Computed values

With r2SCAN, we obtain for Ca<sub>4</sub>CrCo<sub>2</sub>C<sub>5</sub> (space group C2/m) a density of states at the Fermi energy of 0.34 per eV per atom.
Calculations on Ba<sub>2</sub>SrGe<sub>2</sub> (space group Immm) with r2SCAN yield a density of states at the Fermi energy of 0.11 per eV per atom.
Calculations on Y<sub>5</sub>RuIr<sub>2</sub> (space group Pbam) with r2SCAN yield a density of states at the Fermi energy of 0.59 per eV per atom.
Calculations on YMg10Ag2 (space group Fmmm) with r2SCAN yield a density of states at the Fermi energy of 0.50 per eV per atom.
With r2SCAN, we obtain for YHfCu4 (space group P4/mmm) a density of states at the Fermi energy of 0.37 per eV per atom.
Calculations on PtInSb (space group F-43m) with r2SCAN yield a density of states at the Fermi energy of 0.30 per eV per atom.
With r2SCAN, we obtain for ordered Sr<sub>1.5</sub>Ca<sub>1.5</sub>Zn<sub>2</sub> (space group Amm2) a density of states at the Fermi energy of 0.89 per eV per atom.
With r2SCAN, we obtain for Zr<sub>3</sub>SnN (space group Cmcm) a density of states at the Fermi energy of 0.39 per eV per atom.
Calculations on Zr<sub>4</sub>Cu<sub>3</sub>Zn (space group P4/mmm) with r2SCAN yield a density of states at the Fermi energy of 0.55 per eV per atom.
Calculations on Pd<sub>3</sub>RhTe<sub>6</sub> (space group R3) with r2SCAN yield a density of states at the Fermi energy of 0.56 per eV per atom.
Calculations on PtBe (space group Pm-3m) with r2SCAN yield a density of states at the Fermi energy of 0.41 per eV per atom.
With r2SCAN, we obtain for PtAu<sub>2</sub>Sn<sub>2</sub>Ge<sub>2</sub> (space group C2/m) a density of states at the Fermi energy of 0.32 per eV per atom.
Calculations on ScAu (space group Pnma) with r2SCAN yield a density of states at the Fermi energy of 0.89 per eV per atom.
With r2SCAN, we obtain for Mo3Al2Ge4 (space group C2) a density of states at the Fermi energy of 0.51 per eV per atom.
Calculations on Y<sub>5</sub>Rh<sub>4</sub>Si<sub>10</sub> (space group P4/mbm) with r2SCAN yield a density of states at the Fermi energy of 0.38 per eV per atom.
Calculations on Nb<sub>2</sub>PdGa (space group P4/mmm) with r2SCAN yield a density of states at the Fermi energy of 0.62 per eV per atom.
Calculations on MgPtAu (space group Cmcm) with r2SCAN yield a density of states at the Fermi energy of 0.30 per eV per atom.
With r²SCAN+U, we obtain for EuCu3Mn4O12 (space group Im-3) a density of states at the Fermi energy of 0.34 per eV per atom.
With r2SCAN, we obtain for NiSiSb (space group P2<sub>1</sub>/c) a density of states at the Fermi energy of 0.11 per eV per atom.
With r2SCAN, we obtain for ScZr<sub>2</sub>Ag<sub>6</sub> (space group R-3m) a density of states at the Fermi energy of 0.79 per eV per atom.
With r2SCAN, we obtain for Ti<sub>3</sub>CuAl<sub>2</sub>C (space group Fd-3m) a density of states at the Fermi energy of 0.46 per eV per atom.
Calculations on Pd<sub>8</sub>Ga<sub>2</sub>Al (space group Immm) with r2SCAN yield a density of states at the Fermi energy of 0.31 per eV per atom.
Calculations on Co<sub>2</sub>GaGe (space group P4/mmm) with r2SCAN yield a density of states at the Fermi energy of 0.32 per eV per atom.
With r2SCAN, we obtain for Yb<sub>4</sub>Mg<sub>4</sub>Fe<sub>3</sub>H<sub>22</sub> (space group P-43m) a density of states at the Fermi energy of 0.16 per eV per atom.
Calculations on Ba<sub>4</sub>BiOTe (space group Cmcm) with r²SCAN+rVV10 yield a density of states at the Fermi energy of 0.68 per eV per atom.
Calculations on Mg<sub>3</sub>Pd<sub>4</sub>Sn<sub>2</sub> (space group P-3m1) with r2SCAN yield a density of states at the Fermi energy of 0.29 per eV per atom.
With r²SCAN+rVV10, we obtain for Ba<sub>3</sub>Ce<sub>2</sub>PaP<sub>6</sub> (space group C2/m) a density of states at the Fermi energy of 0.89 per eV per atom.
Calculations on SrPdInGa (space group R3m) with r2SCAN yield a density of states at the Fermi energy of 0.54 per eV per atom.
With r2SCAN, we obtain for AgPdF<sub>4</sub> (space group I4/mcm) a density of states at the Fermi energy of 0.54 per eV per atom.
Calculations on RhRuTe4 (space group P21/c) with r2SCAN yield a density of states at the Fermi energy of 0.61 per eV per atom.
Calculations on Ba<sub>6</sub>IrAu<sub>2</sub> (space group Pnnm) with r2SCAN yield a density of states at the Fermi energy of 0.54 per eV per atom.
Calculations on AuIn<sub>3</sub>Sn<sub>2</sub>S<sub>8</sub> (space group R3m) with r2SCAN yield a density of states at the Fermi energy of 0.059 per eV per atom.